Computed values

Within HSE06, tetragonal Zn₂IrTa(100) surface (space group No. 119) (slab thickness = 10.4 Å) is found to have an electron work function of 4.72 eV.
Within r2SCAN, orthorhombic Zn₂AuPd₆(001) surface (space group No. 69) (slab thickness = 12.0 Å) is found to have an electron work function of 4.92 eV.
The (11-20) surface of TiNb2N3 (space group P-6m2) (8.7 Å film) was studied in BEEF-vdW, where its electron work function equals 4.21 eV.
tetragonal Sn₃IrCa(100) surface (space group No. 107) (slab thickness = 9.5 Å) was studied in MVS, where its electron work function equals 4.06 eV.
Within r2SCAN+rVV10, tetragonal AuPd₅Mg₄(110) surface (space group No. 123) (slab thickness = 4.5 Å) is found to have an electron work function of 4.23 eV.
The (100) surface of Pd4Te (space group Fdd2) (9.6 Å film) was studied in mBEEF, where its electron work function equals 4.84 eV.
Within HSE06, orthorhombic Ni₅ZrB₂(100) surface (space group No. 71) (slab thickness = 6.7 Å) is found to have an electron work function of 4.34 eV.
Within PBEsol, a slab cut parallel to the (010) plane of CuAg₅ (film thickness ca. 8 Å, Miller–Bravais indices {11-20} in the hexagonal parent, Au substitution at the outermost Ag positions) is found to have an electron work function of 4.94 eV.
tetragonal CuAuYSi₂(100) surface (space group No. 119) (slab thickness = 6.1 Å) was studied in r2SCAN+SOC, where its electron work function equals 4.34 eV.
tetragonal GaRuMg(110) surface (space group No. 107) (slab thickness = 6.7 Å) was studied in LDA, where its electron work function equals 4.42 eV.
Within r2SCAN, tetragonal Cr₃W₂V(110) surface (space group No. 123) (slab thickness = 8.4 Å) is found to have an electron work function of 4.86 eV.
A slab cut parallel to the (100) plane of InPt₂Mg (~8 Å thick ({110} of the parent tetragonal lattice), outermost In replaced by Sn) was studied in HSE06 (remark: doubtful), where its electron work function equals 4.21 eV.
Within LDA, the (100) surface of MgSe2 (space group C2/m) (9.2 Å film) (remark: doubtful) is found to have an electron work function of 5.48 eV.
Within HSE06, orthorhombic PtIrZr₂Si₂(100) surface (space group No. 31) (slab thickness = 3.9 Å) is found to have an electron work function of 4.22 eV.
Within TM, cubic Cu₂ScMg(110) surface (space group No. 225) (slab thickness = 6.7 Å) is found to have an electron work function of 3.73 eV.
tetragonal ZnPt₂ScLa(100) surface (space group No. 119) (slab thickness = 4.1 Å) was studied in MS-B86bl, where its electron work function equals 3.12 eV.
Within r2SCAN+SOC, monoclinic PdZrGe(010) surface (space group No. 11) (slab thickness = 7.9 Å) is found to have an electron work function of 4.32 eV.
A two-dimensional crystal of monoclinic In₂SSeTe (space group No. 8) (3 ML) was studied in TASK (remark: doubtful), where its electron work function equals 5.01 eV.
Within HSE06, rhombohedral Co₂Sb₃(10-11) surface (space group No. 167) (slab thickness = 5.2 Å) is found to have an electron work function of 4.59 eV.
Within r2SCAN, cubic AlCuPtMn(110) surface (space group No. 216) (slab thickness = 8.5 Å) is found to have an electron work function of 4.55 eV.
Within LDA, a two-dimensional crystal of monoclinic Sn₂TaS₆ (space group No. 12) (1 layer thick) (remark: doubtful) is found to have an electron work function of 5.74 eV.
hexagonal AuScSi(11-20) surface (space group No. 187) (slab thickness = 4.2 Å) was studied in r2SCAN, where its electron work function equals 4.43 eV.
orthorhombic BiSc₅Te₄(010) surface (space group No. 71) (slab thickness = 11.7 Å) was studied in EV93, where its electron work function equals 3.08 eV.
Within r2SCAN, tetragonal ScTbGe(001) surface (space group No. 139) (slab thickness = 7.7 Å) is found to have an electron work function of 2.33 eV.
cubic InCoIrHf(110) surface (space group No. 216) (slab thickness = 6.7 Å) was studied in PBEsol+SOC, where its electron work function equals 4.46 eV.
Within PBEsol, tetragonal In₃Te(110) surface (space group No. 123) (slab thickness = 11.1 Å) is found to have an electron work function of 4.11 eV.
The (101) surface of Cu4As (space group I4/m) (9.3 Å film) was studied in BEEF-vdW, where its electron work function equals 4.45 eV.
Within HISS, a slab cut parallel to the (001) plane of GaInCa₃ (~8 Å thick ({110} of the parent tetragonal lattice), outermost Ca replaced by Li) is found to have an electron work function of 3.64 eV.
Within PBEsol, tetragonal Pd₂Sc₃(100) surface (space group No. 127) (slab thickness = 3.6 Å) is found to have an electron work function of 3.57 eV.
A slab cut parallel to the (001) plane of CuNi (thickness t ≈ 12 Å) was studied in PBEsol, where its electron work function equals 5.01 eV.
Within PBEsol+D3(BJ), tetragonal In₃ZnBa(100) surface (space group No. 107) (slab thickness = 4.7 Å) is found to have an electron work function of 3.61 eV.
Within r2SCAN+rVV10, tetragonal NiYLa₂(110) surface (space group No. 99) (slab thickness = 4.9 Å) is found to have an electron work function of 2.74 eV.